| Formula | Space group | System | Method | Calculated min. direct gap [eV] |
|---|---|---|---|---|
| CdSeTeZn | Pmm2 | +2% biaxial strain parallel to (001) | HSE06 hybrid DFT | 1.479 |